DFT results

| crystal | symmetry | system | method | result |
|---|---|---|---|---|
| Al1 Au1 Nb1 | #194 | - | HISS | calculated band-gap energy 0.0 eV |
| Br1 Ca1 Cs1 O6 Sr1 | #146 | - | DSH | calculated direct band gap 5.306 eV |
| Au2 Mo1 Pd6 | #12 | - | MACE-MPA-0 (machine-learned potential) | Hill-averaged shear modulus GH 61.04 GPa; Young's modulus (Voigt–Reuss–Hill average) 163.6 GPa; Hill-averaged Poisson ratio 0.340; speed of sound (longitudinal, polycrystalline) 4.381 km s⁻¹; speed of sound (shear waves, polycrystal) 2.158 km s⁻¹; Debye temperature from elastic wave velocities 287.0 K |
| inverse Heusler Fe2CoGe | - | ε_[001] = +2%, uniaxial | rMS-RPBEl | density of states within about 0.2 eV of the Fermi energy 0.434 states/eV per atom; Fermi velocity averaged over the Fermi surface 4.006 10⁵ m/s; spin polarisation near the Fermi level 34.62 %; maximum spin magnetic moment on a single atom 2.705 μ_B |